HSEsol+SOC predicts that the orthorhombic Ag₂SiTe₃(010) surface (Imm2) (6.5 Å film) has a theoretical smallest direct gap of 0.248 eV.
HSE06+D3 gives a freestanding sheet of monoclinic Hf₂S₂Se₄Ti (C2/m) (1 layer) a theoretical smallest direct gap of 1.002 eV.
GW (G0W0 from PBEsol) gives InGaS2 (P21/m) a theoretical smallest direct gap of 2.231 eV.
DFT (PBEsol) predicts that the rhombohedral AsGaIn₃Sb₃(112̄0) surface (R3m) (8.9 Å film) has a theoretical smallest direct gap of 0.778 eV.
DFT (PBEsol) predicts that the monoclinic As₃In₄P(010) surface (Cm) (4.3 Å film) has a theoretical smallest direct gap of 1.633 eV.
HISS+SOC gives orthorhombic Pb₄S₃Se₂Sn (Imm2) a theoretical smallest direct gap of 0.230 eV.
rMS-RPBEl gives the (11-20) surface of KLi2LuSb2 (P-3m1) (6.9 Å film) a theoretical smallest direct gap of 1.245 eV.
rVV10 gives the monoclinic Bi₃Se₂Te₂(110) surface (C2/m) (8.3 Å film) (remark: doubtful: the gap is so narrow that the bands may be crossed or inverted) a theoretical smallest direct gap of 0.190 eV.
HSE06 hybrid DFT gives the rhombohedral PbSSeSn(101̄0) surface (R3̄m) (4.8 Å film) (remark: doubtful: a label or description may not fit the structure that was computed) a theoretical smallest direct gap of 1.178 eV.
HISS gives the rhombohedral BaSb₂Th(112̄0) surface (R3̄m) (11.5 Å film) a theoretical smallest direct gap of 0.397 eV.
HSE06 hybrid DFT predicts that the hexagonal S₂TeZn₃(101̄0) surface (P6₃mc) (10.3 Å film) has a theoretical smallest direct gap of 1.277 eV.
HSE06 hybrid DFT gives the orthorhombic BeSSe₂Zn₂(100) surface (Imm2) (5.7 Å film) a theoretical smallest direct gap of 3.342 eV.
HSEsol+SOC predicts that the tetragonal Al₂BaS₄(100) surface (I422) (15.3 Å film) has a theoretical smallest direct gap of 4.453 eV. When bulk Al2BaS4 (cubic, Pa-3) is measured, the band gap is 4.1 eV.
HSE12s predicts that the tetragonal AgAlCd₂O₄(100) surface (I4̄2m) (5.1 Å film) has a theoretical smallest direct gap of 2.258 eV.
HSE06 hybrid DFT gives the trigonal H₆K₂Si(112̄0) surface (10.6 Å film) a theoretical smallest direct gap of 2.478 eV.
DFT (PBEsol) gives the (10-11) surface of Ce2N2Se (P-3m1) (6.1 Å film) a theoretical smallest direct gap of 0.801 eV.
r2SCAN meta-GGA predicts that the orthorhombic I₃Rb(010) surface (Pnma) (13.1 Å film) has a theoretical smallest direct gap of 2.082 eV.
SOGGA predicts that tetragonal O₄PbZr (I4₁/a) has a theoretical smallest direct gap of 1.726 eV.
optPBE-vdW predicts that tetragonal Mg₂S₄SeZn₃ (I4̄m2) has a theoretical smallest direct gap of 2.368 eV.
HSE06 hybrid DFT predicts that the orthorhombic CdS₂Zn(100) surface (Pmn2₁) (5.9 Å film) has a theoretical smallest direct gap of 3.289 eV.
N12-SX gives the (010) surface of Mg2Nb2O7 (C2/m) (13.1 Å film) a theoretical smallest direct gap of 5.405 eV.
r2SCAN+D3(BJ) gives the tetragonal Cd₅OS₄(100) surface (I4̄m2) (4.1 Å film) (remark: doubtful: the cells may differ in a second way, such as a distortion that only some of them made, so their differences needn't come from the stated change) a theoretical smallest direct gap of 1.865 eV.
DFT (PBEsol) gives the trigonal Cd₃HgTe₄(112̄0) surface (P3m1) (4.6 Å film) a theoretical smallest direct gap of 2.078 eV. Measurements on Cd0.75Hg0.25Te (alloy, F-43m) find an optical gap of 1.03 eV (film, electrodeposited, annealed at 300 C, optical absorption).
HSE06 hybrid DFT gives the orthorhombic Cd₄S₄SeZn(100) surface (Imm2) (8.1 Å film) a theoretical smallest direct gap of 2.459 eV.